First-principles data

1. ThSnSe (P4/nmm): PBEsol density 9.29 g/cm³, states at Fermi level 0.33 per eV per atom
2. Sr₂Mg₁₄Cd₃ (R3̄m): r2SCAN density 3.02 g/cm³, energy above competing phases -7 meV/atom, cohesive energy 1.75 eV/atom, states at Fermi level 0.41 per eV per atom
3. Na₂SnP₂ (Cmc2₁): r2SCAN+rVV10 density 3.22 g/cm³, energy above competing phases 77 meV/atom, cohesive energy 2.93 eV/atom
4. K₂TiOF₄ (P4mm): r2SCAN+rVV10 density 2.78 g/cm³, energy above competing phases 40 meV/atom, cohesive energy 5.04 eV/atom
5. MAX-phase Mo₂GaC: r2SCAN density 8.58 g/cm³, energy above competing phases 46 meV/atom, cohesive energy 5.55 eV/atom, states at Fermi level 0.54 per eV per atom; vs measured: density 8.79 g/cm³ (theoretical density from lattice parameters)
6. Li4PtH6 (C2/m): r2SCAN density 3.67 g/cm³, energy above competing phases 63 meV/atom, cohesive energy 2.78 eV/atom
7. YRhH3 (Cmcm): r2SCAN density 6.45 g/cm³, energy above competing phases -72 meV/atom, cohesive energy 4.01 eV/atom, states at Fermi level 0.10 per eV per atom
8. PtInAl (P4/mmm): r2SCAN density 9.58 g/cm³, energy above competing phases 34 meV/atom, cohesive energy 4.66 eV/atom, states at Fermi level 0.37 per eV per atom
9. Ta3Al (Pm-3n): r2SCAN density 13.61 g/cm³, energy above competing phases 72 meV/atom, cohesive energy 7.02 eV/atom, states at Fermi level 1.35 per eV per atom
10. TlCuSe (P4/nmm): r2SCAN density 8.27 g/cm³, energy above competing phases 28 meV/atom, cohesive energy 3.13 eV/atom
11. Sr₂Au₂O₅ (P4₂/m): r2SCAN density 7.87 g/cm³, energy above competing phases 88 meV/atom, cohesive energy 4.29 eV/atom
12. BiF₃ (Fm3̄m): r2SCAN+rVV10 density 9.61 g/cm³, energy above competing phases 200 meV/atom, cohesive energy 3.77 eV/atom; vs measured: density 8.3 g/cm³ (cubic, 298 K); BiF3 (phase not stated): cohesive energy 3.47 eV per atom (heats of formation)
13. Rb₃Al₄SbBr₁₂ (I23): r2SCAN+rVV10 density 3.60 g/cm³, cohesive energy 3.33 eV/atom
14. BaGa2Po4 (I422): r2SCAN+rVV10 density 7.12 g/cm³, energy above competing phases 6 meV/atom, cohesive energy 3.28 eV/atom
15. CaZrMoH₆ (F4̄3m), spin-restricted: r2SCAN density 4.57 g/cm³, cohesive energy 3.45 eV/atom
16. BaAgH₃ (Pm3̄m): r2SCAN density 5.95 g/cm³, cohesive energy 2.73 eV/atom, states at Fermi level 0.037 per eV per atom
17. BeF₂ (P6/m): r2SCAN+rVV10 density 1.71 g/cm³, energy above competing phases 25 meV/atom, cohesive energy 5.39 eV/atom; vs measured: BeF2 (amorphous): density 1.986 g/cm³ (298 K); BeF2 (β-cristobalite, Fd-3m): cohesive energy 359.4 kcal/mol
18. K₂BrCl₅ (R3̄m): r2SCAN+rVV10 density 2.60 g/cm³, energy above competing phases 38 meV/atom, cohesive energy 2.47 eV/atom
19. Cu₂GeTe₃ (Imm2): r2SCAN+rVV10 density 6.11 g/cm³, energy above competing phases 15 meV/atom, cohesive energy 3.40 eV/atom, states at Fermi level 0.15 per eV per atom; vs measured: Cu2GeTe3 (phase not stated): density 5.92 g/cm³
20. Na₇(HPO₄)₂(PO₄) (Pc): r2SCAN density 2.42 g/cm³, energy above competing phases 40 meV/atom, cohesive energy 4.55 eV/atom
21. Pr₄Sc₃Rh₅O₁₈ (P2₁): r2SCAN density 7.01 g/cm³, energy above competing phases 33 meV/atom
22. NaTlS (P4/nmm): r2SCAN+rVV10 density 5.79 g/cm³, energy above competing phases 59 meV/atom, cohesive energy 2.97 eV/atom
23. LiAg6In (Fm-3m): PBEsol density 9.43 g/cm³, states at Fermi level 0.25 per eV per atom
24. Co-åkermanite (Ca₂CoSi₂O₇): r2SCAN density 3.34 g/cm³, energy above competing phases 38 meV/atom, cohesive energy 6.07 eV/atom
25. PaNiTl (F4̄3m): r2SCAN density 12.43 g/cm³, energy above competing phases 67 meV/atom, cohesive energy 4.52 eV/atom
26. Cs₂ZnGeS₄ (C2): r2SCAN+rVV10 density 3.68 g/cm³, energy above competing phases 7 meV/atom, cohesive energy 3.56 eV/atom
27. Cs3NbF8 (I-42m): r2SCAN density 4.61 g/cm³, energy above competing phases 27 meV/atom, cohesive energy 4.56 eV/atom
28. AuBr₂Cl (C2/m): r2SCAN+rVV10 density 5.40 g/cm³, energy above competing phases 39 meV/atom, cohesive energy 2.25 eV/atom
29. Nb3As2Se5 (Pm-3m): r2SCAN density 7.11 g/cm³, energy above competing phases 65 meV/atom, cohesive energy 4.55 eV/atom
30. PtSbTe (P2₁3): r2SCAN+rVV10 density 10.40 g/cm³, energy above competing phases 48 meV/atom, cohesive energy 4.24 eV/atom, states at Fermi level 0.43 per eV per atom
31. PtCd4 (Im-3m): PBEsol density 9.07 g/cm³, states at Fermi level 0.25 per eV per atom
32. Li₂GeS₃ (C2/m): r2SCAN density 3.05 g/cm³, energy above competing phases 121 meV/atom, cohesive energy 3.54 eV/atom